monoclinic YScTa2O8 in P2, #3 | DFT (PBEsol) | formation energy: -3.27 eV per atom
orthorhombic AlB2N3 in Imm2, #44 | PBE0@PBE | calculated widest gap near the Fermi level: 5.055 eV | calculated gap between filled and empty levels: 5.055 eV
monoclinic In4PSb2As in Pm, #6 | DFT (PBEsol) | highest zone-centre vibration of the computed cell: 295.4 cm⁻¹ | energy of mixing from In4PSb3 and In4PAs3 in the Pmm2 structure: 3.853 meV/atom
orthorhombic CSi2 in Imma, #74, (100) slab, film thickness 7.7 Å | PET-OMat-S (machine-learned potential) | surface energy: 1.01 J/m²
hexagonal NaPt2Se3 in P6_3mc, #186, neutral antisite sodium on the platinum sublattice (6-fold site), 24-atom cell, μ_i = μ_i(pure element) | DFT (PBEsol) | formation energy: 1.66 eV
LuGaAl2O6 in R3, neutral Al-on-Ga antisite, 40-atom cell | DFT-LDA | calculated widest gap near the Fermi level: 4.330 eV | calculated gap between filled and empty levels: 4.330 eV
tetragonal K3NbO8 in I-42m, #121, neutral vacant potassium site (12-fold site), 24-atom cell, μ_i = μ_i(pure element) | DFT (r2SCAN) | formation energy: 4.53 eV
orthorhombic TaAl in Cmmm, #65, (010) slab, film thickness 14.8 Å | DFT-LDA | calculated band gap: 0.00 eV [experiment: bulk TaAl (phase not stated): band gap = 0 eV (metallic, no gap)]
monoclinic W4TeS3Se4 in Pm, #6 | PET-OMAD-S (machine-learned potential) (remark: doubtful: it includes the strain energy of another functional's geometry) | formation energy: -0.63 eV per atom
trigonal Co2IrAl3 in P-3m1, #164 | DFT (PBEsol) | resistivity times mean free path, ρλ (mean over directions): 15.95 10⁻¹⁶ Ω m² | resistivity times mean free path, ρλ (in the basal plane): 15.82 10⁻¹⁶ Ω m² | resistivity times mean free path, ρλ (along c): 16.22 10⁻¹⁶ Ω m² | energy of mixing from CoAl and IrAl in the Pm-3m structure: 6.382 meV/atom | Poisson's ratio (Hill average): 0.274 | longitudinal speed of sound in a polycrystal: 6.325 km/s
rhombohedral TiSiC2 in R3m, #160, (11-20) slab, film thickness 6.4 Å | DFT (PBE) | calculated band gap: 0.74 eV
trigonal Mg2SnS3 in P-3m1, #164, (10-10) slab, film thickness 13.1 Å | DFT (r2SCAN) | electron affinity: 2.94 eV
orthorhombic ordered Mg0.125Zn0.875O in Amm2, #38, aluminum dopant on a zinc site (site 3 of 4), 1-in-14 replacement | revPBE (remark: doubtful: it includes the strain energy of another functional's geometry) | substitution energy: -2.38 eV
PdGe, (001) film, about 10 Å thick, with Al for the outermost Ge | r2SCAN+rVV10 (remark: doubtful) | density of states within about 0.2 eV of the Fermi level: 0.270 states/eV per atom
trigonal SrAlGeH in P3m1, #156, (11-20) slab, film thickness 8.5 Å | optB88-vdW | electron affinity: 3.55 eV
InAl4P5 in Cm, neutral Al vacancy (site 1 of 4), 30-atom cell | DFT-LDA (remark: doubtful: the moment doesn't fit the electron count, so bands are partly filled on this k-mesh) | net spin moment of the cell: 1.991 μB | largest spin moment on one atom: 0.489 μB
monoclinic Fe2CoPt2MnNi2 in C2/m, #12 | DFT (PBE) | density of states within about 0.4 eV of the Fermi level: 0.853 states/eV per atom | spin polarisation near the Fermi level: -35.99 % | largest spin moment on one atom: 3.168 μB | energy of mixing from Fe2CoPt2Ni3 and Fe2CoPt2Mn3 in the C2/m structure: -54.66 meV/atom
cubic MoNiSi in F-43m, #216, (110) slab, film thickness 7.8 Å | DFT (PBEsol) | work function: 4.79 eV
Ta2VSi6 in C222 | PET-MAD-S 1.6 (machine-learned potential) | shear modulus (Hill average): 138.6 GPa | Young's modulus (Hill average): 326.7 GPa
InAs, (110)-oriented film, t ≈ 9 Å, outermost As atoms replaced with P | HSE06@PBE (remark: doubtful: the k-mesh, or the interpolation on it, may be too coarse) | electron affinity: 4.14 eV
CuPt-ordered GaP0.5As0.5 in R3m, #160, (11-20) slab, film thickness 9.8 Å | PBEsol+D3(BJ) | ionization potential: 5.09 eV
monoclinic Ge2Sb4Se3Te5 in Cm, #8, two-dimensional (2D) nanosheet, 1L | HSE06@PBE | calculated band gap: 1.00 eV
hexagonal LiHg3 in P6_3/mmc, #194, (0001) slab, film thickness 9.4 Å | optB86b-vdW (remark: doubtful: it includes the strain energy of another functional's geometry) | surface energy: 0.51 J/m²
trigonal InGa2N3 in P3m1, #156 | DFT (r2SCAN) | calculated widest gap near the Fermi level: 0.644 eV | calculated gap between filled and empty levels: 0.644 eV
Ga5AlP6 in Cm | DFT (PBE) | volume: 21.0 Å³ per atom
tetragonal Au4CoCuSn2 in I4mm, #107 | DFT (PBEsol) | net magnetic moment: 0.16 μB per atom
GaAs, iron dopant on a gallium site, 1-in-16 replacement | r2SCAN+rVV10 (remark: doubtful) | net spin moment of the cell: 5 μB
monoclinic CaZrNb2O8 in C2, #5 | MACE-MPA-0 (machine-learned potential) | volume: 12.3 Å³ per atom
rhombohedral Hf3ZrNi7Ge6 in R-3m, #166 | DFT (r2SCAN) (remark: doubtful: it includes the strain energy of another functional's geometry) | energy of mixing from Hf4Ni7Ge6 and Zr4Ni7Ge6 in the Im-3m structure: -1.098 meV/atom
rock-salt AlN, (110) slab, film thickness 4.3 Å | DFT-LDA | calculated band gap: 0.00 eV [experiment: bulk AlN (2H wurtzite, P63mc): band gap = 6.3 eV (direct)]
rhombohedral AlCu in R-3m, #166, (10-11) slab, film thickness 4.8 Å | DFT (PBE) | calculated band gap: 0.00 eV [experiment: bulk AlCu (body-centered orthorhombic): band gap = 0 eV (metallic, no gap)]
YInV2O8 in I-4, neutral V vacancy (site 2 of 2), 24-atom cell, from the pure elements | DFT (r2SCAN) | formation energy: 15.94 eV